| formula | system | theory | remark | core-level Te 3d5/2 binding-energy shift (relative to Te bonded to 2 C in gaseous TeEt2) [eV] |
|---|---|---|---|---|
| gaseous diisopropyltellurium (Te(iPr)2) | Te atom (bonded to 2 C), isolated molecule | PBEsol ΔSCF on r2SCAN+rVV10 geometries | its lab check passed, but lacked some of these elements | -0.32 |